Computed values

1. monoclinic HfSnSi2O7 (C2): r²SCAN principal component of the electric field gradient at the hafnium site -17.5 ×10²¹ V/m², asymmetry parameter of the electric field gradient at Hf 0.47, magnitude of e²qQ/h at the Hf site 1425 MHz, maximum hafnium nuclear quadrupole resonance (NQR) frequency 298 MHz, principal component of the electric field gradient at the tin site 14.9 ×10²¹ V/m², asymmetry parameter of the electric field gradient at Sn 0.53